[DFT-r2SCAN] LaHf4N6 (space group C2/m): density ρ = 10.31 g cm⁻³, energy relative to competing phases = 262 meV per atom, E_coh = 6.94 eV per atom, D(E_F) = 0.18 per eV per atom
[DFT-r2SCAN] Ba3Sn5 (space group Cmcm), (111) surface: work function Φ = 2.39 eV